Calculated properties

A neutral Br vacancy (site 2 of 2) in Ru2Cl3Br3 in Amm2 (32-atom cell) was studied in LDA (remark: doubtful), where its average DOS within approximately ±0.4 eV of the Fermi level equals 0.651 states/eV per atom.

Within r2SCAN+rVV10, iron-site manganese (Mn(Fe)) in CuAl2-type FeZr₂ (1 in every 8 substituted) is found to have an average DOS within approximately ±0.4 eV of the Fermi level of 1.002 states/eV per atom.

NiTe₂ (nickel ditelluride) in C2/m (ε_biaxial = -0.75%, strain plane (101̄0)) was studied in rev-vdW-DF2, where its average DOS within approximately ±0.4 eV of the Fermi level equals 0.529 states/eV per atom.

Within LAK, Pd₄Sr₂As₂SbP in P4mm is found to have an average DOS within approximately ±0.4 eV of the Fermi level of 0.413 states/eV per atom.

Within PBEsol, In₂NAs in P4̄m2 (remark: doubtful) is found to have an average DOS within approximately ±0.4 eV of the Fermi level of 0.160 states/eV per atom.

Within r2SCAN+SOC, the neutral copper vacancy (V(Cu)) (next to 8 Al) in Al₆Cu₅Ir in Pmmm (calculated in a cell of 24 atoms) is found to have an average DOS within approximately ±0.4 eV of the Fermi level of 0.224 states/eV per atom.

Within PBE, NiRu in R3̄m is found to have an average DOS within approximately ±0.4 eV of the Fermi level of 1.394 states/eV per atom.

Silicon-site phosphorus (P(Si)) in Sn₇Si in P4̄3m (1 in every 4 substituted) was studied in PBEsol, where its average DOS within approximately ±0.4 eV of the Fermi level equals 0.137 states/eV per atom.

Germanium-site gallium (Ga(Ge)) in Pt₂GeSi in Pmc2₁ (1 in every 8 substituted) was studied in LDA, where its average DOS within approximately ±0.4 eV of the Fermi level equals 0.244 states/eV per atom.

Within PBEsol, silicon-site phosphorus (P(Si)) (site 9 of 9) in SnSi₃ in P1 (1 in every 18 substituted) is found to have an average DOS within approximately ±0.4 eV of the Fermi level of 0.195 states/eV per atom.

Within LDA, Zr₂CN in Pmmm (+3% in-plane biaxial strain, (100)-oriented (pseudocubic {110})) is found to have an average DOS within approximately ±0.4 eV of the Fermi level of 0.257 states/eV per atom.

Carbon-site boron (B(C)) (site 2 of 2) in Si₂CGe in R3m (1 in every 8 substituted) was studied in GFN1-xTB (tight binding), where its average DOS within approximately ±0.4 eV of the Fermi level equals 0.151 states/eV per atom.